Computed values

[transition-state theory on ωB97M-V//r2SCAN+rVV10] OH-terminated amorphous HfO2 (6.7 OH nm⁻²), reaction C3H9Si* + H2 → C3H10Si + H* at a full inhibitor layer of (dimethylamino)trimethylsilane (bound by SiMe3(NMe2) + H* → SiC3H9* + C2H7N; 2.5 per nm²), 1.19 nm² supercell, gas pressure 10 Pa (remark: r2SCAN+rVV10 missed its lab check on layers' densities and losses; one patch of a glass that a learned potential made; with estimated vibrations): log10 of the surface reaction rate constant relative to the adsorbed state, k in s⁻¹, T = 250 °C = -13.6